First-principles data

Q: What does HSE06 on r2SCAN geometries give for a Zn atom (bonded to 5 O; 3.69 Å from the defect) at an O vacancy (charge 0; the missing O was bonded to 1 In and 3 Zn; nearest metals In at 1.7 Å, Zn at 1.8 Å, Zn at 2.1 Å, Zn at 2.5 Å and In at 3.3 Å) in amorphous In-Zn oxide (In:Zn = 1:3) (remark: such values missed their lab check; a learned potential made the glass; it may ionize in a larger cell)?
A: The quadrupole coupling C_Q of ⁶⁷Zn is 11.5 MHz.

Q: What does HSE06 on r2SCAN geometries give for a Zn atom (bonded to 4 O; 3.93 Å from the defect) at two interstitial H from a split H2 (charge 0; as one H on metal and a hydroxyl; the metals nearest to either H are Zn at 1.7 Å, Zn at 1.8 Å, Zn at 2.2 Å, In at 2.6 Å and In at 2.8 Å) in amorphous phase of In-Ga-Zn-O with 2:1:3 cation stoichiometry (remark: such values missed their lab check; a learned potential made the glass)?
A: The quadrupole coupling C_Q of ⁶⁷Zn is 23.6 MHz.

Q: What does r2SCAN meta-GGA give for a Zn atom (bonded to 4 O; 2.57 Å from the defect) at an O vacancy holding one H (charge -1; as H on metal; the missing O was bonded to 1 Ga and 3 Zn; nearest metals Ga at 1.6 Å, Zn at 1.7 Å, Zn at 2.1 Å, Zn at 2.2 Å and Zn at 3.0 Å) in amorphous Ga-Zn oxide (Ga:Zn = 1:5) (remark: such values missed their lab check; a learned potential made the glass; it may ionize in a larger cell; metals trap two of the electrons, and in HSE06 such forms are almost never as stable as charge +1; the sign means little, as η is near 1)?
A: The quadrupole coupling C_Q of ⁶⁷Zn is 17.9 MHz and the field-gradient asymmetry η is 0.94.

Q: What does r2SCAN meta-GGA give for a Zn atom (bonded to 4 O at 1.92 to 2.03 Å) in amorphous phase of In-Ga-Zn-O with 2:1:2 cation stoichiometry (quenched structure 6, no defects) (remark: such values missed their lab check; a learned potential made the glass)?
A: The quadrupole coupling C_Q of ⁶⁷Zn is -17.5 MHz and the field-gradient asymmetry η is 0.54.

Task: estimate the HSE06 on r2SCAN geometries result for a Zn atom (bonded to 4 O; 3.14 Å from the defect) at an O vacancy with one H 2.5 Å away (charge -1; as H on metal; the missing O was bonded to 2 In and 2 Zn; the metals nearest to the vacant site are In at 1.7 Å, Zn at 1.8 Å, In at 2.1 Å, Zn at 2.3 Å and Ga at 3.4 Å) in amorphous InGaZnO4 of low density (5.24 g/cm³) (remark: such values missed their lab check; a learned potential made the glass; it may ionize in a larger cell; metals trap two of the electrons, and in HSE06 such forms are almost never as stable as charge +1).
Answer: quadrupole coupling C_Q of ⁶⁷Zn -24.9 MHz

Q: What does HSE06 on r2SCAN geometries give for a Zn atom (neighbours O at 1.91, 1.98, 2.00 and 2.04 Å; nearest metal Ga at 3.11 Å; 2.27 Å from the defect) at interstitial H (charge +1; as a hydroxyl; nearest metals Zn at 2.3 Å, Ga at 2.3 Å, Zn at 2.4 Å, Ga at 2.6 Å and Ga at 2.6 Å) in amorphous Ga-Zn oxide (Ga:Zn = 1:1) (remark: such values missed their lab check; a learned potential made the glass)?
A: The quadrupole coupling C_Q of ⁶⁷Zn is -22.9 MHz and the field-gradient asymmetry η is 0.22.

Task: estimate the r2SCAN meta-GGA result for a Zn atom (bonded to 4 O; 3.57 Å from the defect) at an O vacancy holding two H (charge +2; as one H on metal and a hydroxyl; the missing O was bonded to 3 In; nearest metals In at 1.9 Å, In at 2.2 Å, In at 2.7 Å, In at 3.1 Å and In at 3.3 Å) in a-In-Zn-O (cation ratio In:Zn = 5:1) (remark: such values missed their lab check; a learned potential made the glass).
Answer: quadrupole coupling C_Q of ⁶⁷Zn 21.1 MHz and field-gradient asymmetry η 0.20

Task: estimate the r2SCAN meta-GGA result for a Zn atom (bonded to 4 O; 3.51 Å from the defect) at an O vacancy (charge 0; the missing O was bonded to 1 Ga and 3 Zn; nearest metals Ga at 1.4 Å, Zn at 1.7 Å, Zn at 1.7 Å, Zn at 2.3 Å and Zn at 3.3 Å) in amorphous phase of In-Ga-Zn-O with 1:1:2 cation stoichiometry (remark: such values missed their lab check; a learned potential made the glass).
Answer: quadrupole coupling C_Q of ⁶⁷Zn 19.4 MHz and field-gradient asymmetry η 0.76

Q: What does LAK on r2SCAN geometries give for a Zn atom (bonded to 4 O and 1 H; to 4 O without the defect; 1.89 Å from the defect) at an O vacancy with one H 2.1 Å away (charge -1; as H on metal; the missing O was bonded to 1 Ga and 2 Zn; the metals nearest to the vacant site are Ga at 1.5 Å, Zn at 1.6 Å, Zn at 1.9 Å, Ga at 3.3 Å and Zn at 3.4 Å) in amorphous phase of In-Ga-Zn-O with 1:1:4 cation stoichiometry (remark: such values missed their lab check; a learned potential made the glass; it may ionize in a larger cell; metals trap two of the electrons, and in HSE06 such forms are almost never as stable as charge +1)?
A: The quadrupole coupling C_Q of ⁶⁷Zn is 18.3 MHz.

Task: estimate the LAK on r2SCAN geometries result for a Zn atom (bonded to 5 O; 3.66 Å from the defect) at an O vacancy holding one H (charge +1; as H on metal; the missing O was bonded to 2 In and 2 Zn; nearest metals In at 1.8 Å, In at 2.1 Å, Zn at 2.4 Å, Zn at 2.7 Å and Zn at 2.9 Å) in amorphous phase of In-Ga-Zn-O with 5:1:6 cation stoichiometry (remark: such values missed their lab check; a learned potential made the glass; includes a lasting rearrangement of the glass).
Answer: quadrupole coupling C_Q of ⁶⁷Zn -12.6 MHz

Q: What does LAK on r2SCAN geometries give for a Zn atom (with a share of the trapped electrons; neighbours O at 1.96, 2.00 and 2.09 Å; nearest metal Ga at 2.45 Å; 3.05 Å from the defect) at interstitial H (charge -1; as a hydroxyl; nearest metals Ga at 2.3 Å, Ga at 2.6 Å, Ga at 2.7 Å, Zn at 3.0 Å and Ga at 3.2 Å) in a-Ga-Zn-O (cation ratio Ga:Zn = 5:1) (remark: such values missed their lab check; a learned potential made the glass; metals trap two of the electrons; includes a lasting rearrangement of the glass)?
A: The quadrupole coupling C_Q of ⁶⁷Zn is 20.3 MHz and the field-gradient asymmetry η is 0.64.

Q: What does LAK on r2SCAN geometries give for a Zn atom (bonded to 4 O; 2.80 Å from the defect) at an O vacancy holding one H (charge +1; as H on metal; the missing O was bonded to 2 In and 2 Zn; nearest metals In at 1.9 Å, Zn at 2.0 Å, Zn at 2.4 Å, In at 2.6 Å and Ga at 3.5 Å) in amorphous phase of In-Ga-Zn-O with 5:1:3 cation stoichiometry (remark: such values missed their lab check; a learned potential made the glass)?
A: The quadrupole coupling C_Q of ⁶⁷Zn is 25.3 MHz.

Q: What does HSE06 on r2SCAN geometries give for a Zn atom (bonded to 4 O; 2.54 Å from the defect) at interstitial H (charge -1; as a hydroxyl; nearest metals Zn at 2.2 Å, Zn at 2.4 Å, Zn at 2.5 Å, Zn at 2.5 Å and Zn at 2.6 Å) in amorphous In-Zn oxide (In:Zn = 1:2) (remark: such values missed their lab check; a learned potential made the glass; it may ionize in a larger cell; metals trap two of the electrons, and in HSE06 such forms are almost never as stable as charge +1; includes a lasting rearrangement of the glass)?
A: The quadrupole coupling C_Q of ⁶⁷Zn is 19.7 MHz.

Task: estimate the HSE06 on r2SCAN geometries result for a Zn atom (bonded to 4 O at 1.91 to 2.11 Å) (the lower in coupling of 2 such) in a-Ga-Zn-O (cation ratio Ga:Zn = 1:2) (quenched structure 5, no defects) (remark: such values missed their lab check; a learned potential made the glass).
Answer: quadrupole coupling C_Q of ⁶⁷Zn -19.3 MHz

Q: What does HSE06 on r2SCAN geometries give for a Zn atom (bonded to 4 O; 2.91 Å from the defect) at interstitial H (charge +1; as a hydroxyl; nearest metals Zn at 2.2 Å, Zn at 2.4 Å, Zn at 2.4 Å, Zn at 2.7 Å and In at 2.7 Å) in a-In-Zn-O (cation ratio In:Zn = 1:5) (remark: such values missed their lab check; a learned potential made the glass; includes a lasting rearrangement of the glass)?
A: The quadrupole coupling C_Q of ⁶⁷Zn is 18.5 MHz.

Q: What does HSE06 on r2SCAN geometries give for a Zn atom (bonded to 4 O; 2.38 Å from the defect) at an O vacancy (charge 0; the missing O was bonded to 2 Ga and 1 Zn; nearest metals Ga at 1.4 Å, Ga at 1.6 Å, Zn at 2.4 Å, Ga at 3.1 Å and Ga at 3.3 Å) in amorphous Ga-Zn oxide (Ga:Zn = 2:1) (remark: such values missed their lab check; a learned potential made the glass)?
A: The quadrupole coupling C_Q of ⁶⁷Zn is -27.5 MHz.

Task: estimate the r2SCAN meta-GGA result for a Zn atom (bonded to 3 O; 3.14 Å from the defect) at an O vacancy holding one H (charge -1; as H on metal; the missing O was bonded to 2 In, 1 Ga and 1 Zn; nearest metals Ga at 2.1 Å, In at 2.2 Å, Zn at 2.2 Å, In at 2.4 Å and Zn at 3.2 Å) in amorphous phase of In-Ga-Zn-O with 1:3:2 cation stoichiometry (remark: such values missed their lab check; a learned potential made the glass; it may ionize in a larger cell; metals trap two of the electrons, and in HSE06 such forms are almost never as stable as charge +1; the sign means little, as η is near 1).
Answer: quadrupole coupling C_Q of ⁶⁷Zn 47.2 MHz and field-gradient asymmetry η 0.94

Task: estimate the LAK on r2SCAN geometries result for a Zn atom (bonded to 4 O; 3.44 Å from the defect) at interstitial H (charge -1; as a hydroxyl; nearest metals Zn at 2.5 Å, Zn at 2.6 Å, Zn at 2.7 Å, In at 2.9 Å and Zn at 3.2 Å) in a-In-Zn-O (cation ratio In:Zn = 1:1) (remark: such values missed their lab check; a learned potential made the glass; it may ionize in a larger cell; metals trap two of the electrons, and in HSE06 such forms are almost never as stable as charge +1).
Answer: quadrupole coupling C_Q of ⁶⁷Zn 14.3 MHz

Q: What does LAK on r2SCAN geometries give for a Zn atom (bonded to 4 O; 3.34 Å from the defect) at an O vacancy holding two H (charge +2; as one H on metal and a hydroxyl; the missing O was bonded to 1 In, 1 Ga and 1 Zn; nearest metals Zn at 1.9 Å, Ga at 2.1 Å, In at 2.9 Å, Ga at 3.3 Å and Ga at 3.3 Å) in amorphous phase of In-Ga-Zn-O with 1:2:1 cation stoichiometry (remark: such values missed their lab check; a learned potential made the glass)?
A: The quadrupole coupling C_Q of ⁶⁷Zn is -30.5 MHz.

Task: estimate the r2SCAN meta-GGA result for a Zn atom (bonded to 3 O; to 4 O without the defect; 2.14 Å from the defect) at an O vacancy (charge +2; the missing O was bonded to 3 In and 1 Zn; nearest metals Zn at 2.1 Å, In at 2.4 Å, In at 2.5 Å, In at 3.0 Å and Zn at 3.7 Å) in a-In-Zn-O (cation ratio In:Zn = 2:1) (remark: such values missed their lab check; a learned potential made the glass; includes a lasting rearrangement of the glass).
Answer: quadrupole coupling C_Q of ⁶⁷Zn 48.3 MHz and field-gradient asymmetry η 0.21

Q: What does HSE06 on r2SCAN geometries give for a Zn atom (bonded to 4 O at 1.88 to 2.19 Å) in amorphous In-Ga-Zn oxide (In:Ga:Zn = 3:2:1) (defect-free, quenched sample 7) (remark: such values missed their lab check; a learned potential made the glass)?
A: The quadrupole coupling C_Q of ⁶⁷Zn is 32.9 MHz.

Q: What does HSE06 on r2SCAN geometries give for a Zn atom (bonded to 4 O at 1.85 to 2.02 Å) in amorphous In-Ga-Zn oxide (In:Ga:Zn = 2:3:1) (defect-free, quenched sample 7) (remark: such values missed their lab check; a learned potential made the glass)?
A: The quadrupole coupling C_Q of ⁶⁷Zn is -19.2 MHz.

Task: estimate the LAK on r2SCAN geometries result for a Zn atom (bonded to 5 O; 3.28 Å from the defect) at an O vacancy (charge +2; the missing O was bonded to 2 In and 1 Zn; nearest metals Zn at 2.2 Å, In at 2.6 Å, In at 2.6 Å, Zn at 2.9 Å and In at 3.1 Å) in amorphous phase of In-Ga-Zn-O with 3:1:2 cation stoichiometry (remark: such values missed their lab check; a learned potential made the glass).
Answer: quadrupole coupling C_Q of ⁶⁷Zn 12.4 MHz

Q: What does r2SCAN meta-GGA give for a Zn atom (bonded to 4 O at 1.89 to 2.05 Å) in amorphous phase of In-Ga-Zn-O with 3:1:1 cation stoichiometry (quenched structure 5, no defects) (remark: such values missed their lab check; a learned potential made the glass)?
A: The quadrupole coupling C_Q of ⁶⁷Zn is 22.5 MHz and the field-gradient asymmetry η is 0.58.